[rev-vdW-DF2] hydroxylated α-cristobalite SiO2(101) (single silanols, 4.9 OH/nm²), band of the C-H stretch of CH bonded to two C and Hf (10 modes per cell) at the reacting site before the step O-Hf(C5H5)2Cl* + H2O → O-Hf(C5H5)2(OH)* + HCl (earlier: HfCp2Cl2 binds at O-H and loses Cl as HCl), lateral cell size 1.6 nm² (remark: such values missed their lab check in r2SCAN+rVV10): harmonic freq. (intensity-weighted avg.) = 3147 1/cm
[RPBE//rev-vdW-DF2] Al(CH3)2* + ZrF4* → Al(CH3)2F* + ZrF3* on the Al-terminated D023 ZrAl3(110) surface (remark: this method puts whole depositions too far uphill): ΔE of reaction with adsorbates at infinite separation = 0.29 eV
[ωB97M-V//ωB97X-D3(BJ)] Pt(CH3)2(CO)2 + HBr → Pt(CH3)Br(CO)2 + CH4 (gas-phase protonolysis): transmission coefficient κ (Eckart tunneling, highest TS, 100 °C) = 2.3, transmission coefficient κ (Eckart tunneling, highest TS, 200 °C) = 1.6, transmission coefficient κ (Eckart tunneling, highest TS, 300 °C) = 1.4, transmission coefficient κ (Eckart tunneling, highest TS, 400 °C) = 1.3
[harmonic transition-state theory on rev-vdW-DF2] surface reaction SiI2N(CH3)2(a) → N(CH3)2(a) + SiI2(a) on ZrSi2(021) terminated by Si (cell with c < a < b) (remark: this method missed its lab check on barriers; the barrier may be too low, as DFT didn't follow the whole path): log10 kf(200 °C) in s⁻¹ = 9.2, log10 kf(300 °C) in s⁻¹ = 9.9, log10 kf(400 °C) in s⁻¹ = 10.3, log10 of the reverse rate constant in s⁻¹ at 300 °C, per site at unit coverages = 4.8
[DFT-HSE06] interstitial H near the interface of HfO2/SiO2 on Si(110), 1.2 Å into the Si from interface 1, the upper (110) face of Si against SiO2, bonded to 1 O at charge +1, bonded to 1 Si at charge -1 (remark: one site in one model; its depth differs with its charge; this method missed its lab check): effective correlation energy U_eff at charge state 0 = -0.05 eV
[HSE06 on r²SCAN geometries] amorphous Ga-Zn-O with Ga:Zn = 1:1, O atom (bonded to 1 Ga and 2 Zn; 3.39 Å from the defect) at an O vacancy (charge 0; the missing O was bonded to 2 Ga and 1 Zn; nearest metals Ga at 1.5 Å, Ga at 1.7 Å, Ga at 3.5 Å, Ga at 3.6 Å and Zn at 3.6 Å) (remark: such values missed their lab check; a learned potential made the glass; includes a lasting rearrangement of the glass): nuclear quadrupole coupling constant C_Q of ¹⁷O = 4.76 MHz
[DFT-r2SCAN] tantalum trialuminide [I4/mmm], D0₂₂, ideal shear in the (001)[110] system, relaxed (other stresses zero) (remark: this method missed its lab check; in r2SCAN an instability sets in before the peak): theoretical strength in shear τth (first local maximum of the Cauchy stress) = 17.8 GPa, normalized ideal shear strength τ_max/G = 0.151
[ωB97M-V/SMD//B3LYP-D4] aqueous cleavage of the Hf-O bond of Hf(OH)3-OAl(OH)2(H2O) (a cluster model of doped or mixed HfO2) by F⁻, with 3 extra explicit water molecules and 1 M etchant, route where the new group first attaches to the metal (remark: this method missed its lab check; the metal has fewer neighbors than in many solids, so may react far more easily than its film; the metal may hold too few waters; ωB97M-V's barriers on metals are below measured ones; forms with a further bridge, which can be much lower, were left out): free energy of activation ΔG_act (25 °C, max. rise from reactants or any prior minimum) = 49.4 kJ mol⁻¹, lg(k/s⁻¹) per bond from Eyring theory at 25 °C and c(etchant) = 1 mol/L = 4.1
[rev-vdW-DF2] the reaction Al(C2H5)3* → Al(C2H5)2* + C2H5* on Al/Sc-terminated Al3Sc(111) precovered with 6.9 Br per nm², 1.16 nm² cell (remark: this method missed its lab check on clean surfaces' barriers): transition-state energy relative to the adsorbed reactant = 1.11 eV, apparent activation energy relative to the gas-phase reactant = 0.51 eV
[DD-PBE0 on HSE06 geometries] c-indium(III) oxide, titanium–zinc complex (Ti_In–Zn_In), charge +1, spin 1/2, on the In site with 6 O at a mean 2.19 Å and the In site with 6 O at a mean 2.19 Å, about C1 symmetry, nucleus: In with 6 O at 2.15 to 2.26 Å, 2.26 Å from the atom with the most spin (remark: a lower, rearranged state exists; the isotropic part lacks core polarization): A_iso(¹¹⁵In) = -57.8 MHz, anisotropic ¹¹⁵In hyperfine interaction constant b (A∥ = a + 2b) = -1.87 MHz
[HSE06 ΔSCF on r²SCAN+rVV10 geometries] clean (10-10) surface of GaN, C atom (in C2H5; bonded to 3 H and C; 2.4 Å above the adsorbate-free surface's top heavy atom) of reacted AlEt3 (split into C2H5Al (on Ga and N) and 2 × C2H5 (on Ga)), θ = 1.01 nm⁻² (remark: its lab check passed, but had no case like this; other products may be lower): C 1s binding energy (referenced to the vacuum level of the adsorbate-free surface, calibrated to one measured line) = 289.45 eV
[r²SCAN+rVV10] an O vacancy near the interface of amorphous HfO2 on monolayer WSe2, 6.3 Å into the amorphous HfO2 from interface 1, total charge 0, reaction: among the atoms of the O vacancy + H2, a step that breaks Hf-O, Hf-O, Hf-O and Hf-H and forms Hf-H and Hf-O (remark: one path at one site in one model; a more direct path may be much lower; the H2 is bound to the site; a doubtful saddle; no saddle lies above both ends; more than one step, with one saddle converged; not checked against measurements): apparent reaction barrier measured from the isolated neutral site and gaseous H2 = 0.23 eV